{"formula": "α-cristobalite SiO2(101) with 4.9 Si-H per nm²", "case": "etch step (*O)3SiH + HF(g) + NH3(g) → (*O)3SiF + H2(g) + NH3(g) (HF replacing H, with NH3 as the proton's relay), 1.63 nm² cell", "xc": "r2SCAN+rVV10", "remark": "the saddle covers only a later part of the step", "ZPE correction to the activation energy from the adsorbed state [eV]": 0.05, "ZPE correction to ETS (referenced to the separated reactants) [eV]": 0.19}
{"formula": "Si(100)-(2×1), with one F on each dimer atom", "case": "etch step (*O)2(*SiF)SiF + HF(g) → (*O)(*SiF)SiF2 + *OH (HF breaking the Si-O back bond; O inserted in two of its back bonds), 1.18 nm² cell", "xc": "r2SCAN+rVV10", "ZPE correction to the activation energy from the adsorbed state [eV]": -0.07, "ZPE correction to ETS (referenced to the separated reactants) [eV]": -0.01, "ZPE correction to E_ads (before reaction) [eV]": 0.06, "ZPE(product) − ZPE(separated reactants) [eV]": 0.10}
{"formula": "otherwise H-terminated Si(001)-(2×1)", "case": "reaction CH3* + H* → CH4(g) (recombinative desorption) at neighbouring atoms of two dimers in one row (Ge-CH3 and Ge-H), surface supercell of 2.36 nm²", "xc": "r2SCAN+rVV10", "zero-point contribution to the forward activation energy, from the start of the path [eV]": -0.11}
{"formula": "Ru(0001) clean surface", "case": "reaction aniline → NHPh* + H* (dissociative adsorption), surface supercell of 1.01 nm²", "xc": "r2SCAN+rVV10", "zero-point energy correction to the activation energy from the adsorbed state [eV]": -0.23, "zero-point correction to ETS, with the separated reactants as the zero of energy [eV]": -0.25, "ΔZPE_ads before reaction [eV]": -0.02, "ZPE contribution to the overall reaction energy, from the separated reactants to the product [eV]": -0.18}